DFT results

Formula, Symmetry, Case, expt., Functional, Remark, Conduction band minimum below the vacuum level [eV]
Al₂SeTe, -, two-dimensional crystal, -, LAK, doubtful, 3.41
Hf₃SSe₄Te, -, two-dimensional crystal, -, PBE0@PBE, -, 4.21
In6AsP2Sb3, P31m, "(10-10) surface, 13.4 Å film", -, PBE, -, 4.24
trigonal yttrium aluminum nitride YAlN₂, "P3m1, #156", "(11-20) face, 5.2 Å thick", -, PBE, -, 2.27
rhombohedral MoSeTe, "R3m, #160", "two-dimensional crystal, 3-layer stack", -, PBE+D3(BJ), doubtful, 3.41
alpha-SnO, P4/nmm, "sheet, 1 layer", "SnO (P4/nmm): electron affinity = 3.8 eV (printed film about 4 nm thick, UPS)", LDA, -, 2.48
orthorhombic barium calcium fluoride BaCa₂F₆, "Immm, #71", "(010) face, 5.8 Å thick", -, PBE+D3, -, 2.00
cubic titanium nickel silicide TiNiSi, "F-43m, #216", "(110) face, 7.8 Å thick", -, PBE, -, 3.94
SnGe4SeTe4, R3m, "(11-20) surface, 8.4 Å film", -, HSE03, -, 4.01
rhombohedral sodium tin sulfide NaSnS₂, "R-3m, #166", "(11-20) face, 7.7 Å thick", -, PBE, -, 3.69
MgGeO3, C2/m, "(001) surface, 6.2 Å film", -, PBEsol, -, 4.05
orthorhombic Al₂As₂GaP, "Imm2, #44", "(010) face, 12.0 Å thick", -, HSE06@PBE, -, 3.87
trigonal AsGa₃Sb₂, "P3m1, #156", "(11-20) face, 4.2 Å thick", -, PBE, -, 3.58
mercury cadmium selenide HgCdSe₂, -, "(11-20)-oriented film, approximately 9 Å thick", -, r2SCAN+D3(BJ), -, 4.58
B8 MgTe, -, "(10-10) face, 10.9 Å thick", -, LDA, -, 4.96
trigonal Ge₃Si, "P3m1, #156", "(11-20) face, film thickness: 8.0 Å, termination: H", -, PBE, -, 3.34